{"compound": "ZrTaSeTe₃", "space_group": "P3m1", "system": "under biaxial strain of +1% in the (0001) plane", "method": "r2SCAN+D3(BJ)", "lowest zone-center optical phonon frequency (negative if imaginary) [cm-1]": 23.75}
{"compound": "Fr₂MoAgCl₆", "space_group": "Fm-3m", "method": "optPBE-vdW", "formation enthalpy [eV/atom]": -1.5}